First-principles data

InGaBi in I4mm was studied in r2SCAN+rVV10, where its average In Bader charge equals 0.15 e, its average Ga Bader charge equals -0.04 e and its average Bi Bader charge equals -0.11 e.
Within DFT (r2SCAN), Cd$_{2}$ZnO$_{3}$ in Imm2 is found to have an average Cd Bader charge of 1.20 e, an average Zn Bader charge of 1.28 e and an average O Bader charge of -1.22 e.
SiSeS in Ima2 was studied in r2SCAN+rVV10, where its average Si Bader charge equals 2.49 e, its average Se Bader charge equals -1.14 e and its average S Bader charge equals -1.35 e.
Within r2SCAN+rVV10, Cs$_{4}$HfTe$_{4}$ in I-42m is found to have an average Cs Bader charge of 0.77 e, an average Hf Bader charge of 1.73 e and an average Te Bader charge of -1.20 e.
VNi$_{6}$Rh$_{2}$ in C2/m was studied in DFT (r2SCAN), where its average V Bader charge equals 1.23 e, its average Ni Bader charge equals -0.04 e and its average Rh Bader charge equals -0.50 e.
Within DFT (r2SCAN), K$_{2}$YbP$_{4}$O$_{12}$ in I-4 is found to have an average K Bader charge of 0.89 e, an average Yb Bader charge of 1.72 e, an average P Bader charge of 3.85 e and an average O Bader charge of -1.57 e.
Within r2SCAN+U+rVV10, Cs2MnBr4 in Pnma is found to have an average Cs Bader charge of 0.86 e, an average Mn Bader charge of 1.27 e and an average Br Bader charge of -0.75 e.
BaAu$_{4}$Sn$_{12}$ in Im-3 was studied in DFT (r2SCAN), where its average Ba Bader charge equals 1.28 e, its average Au Bader charge equals -1.02 e and its average Sn Bader charge equals 0.23 e.